{"compound": "ordered Mg0.5Hg0.5Se", "space_group": "Pmn21", "system": "(010) facet", "method": "r2SCAN+rVV10", "ionization energy [eV]": 6.0}